HSE06 hybrid DFT run on cubic ordered ZnSe0.25S0.75 in P-43m, potassium substitutional on zinc, alloy with an ordered atomic arrangement finished: nearest-neighbour K–S distance, charge state +1 = 2.74 angstrom, K off-site displacement, q = +1 = 1.63 angstrom, nearest-neighbour K–S distance, charge state 0 = 2.78 angstrom, K off-site displacement, q = 0 = 0.34 angstrom, nearest-neighbour K–S distance, charge state -1 = 2.76 angstrom, K off-site displacement, q = -1 = 0.34 angstrom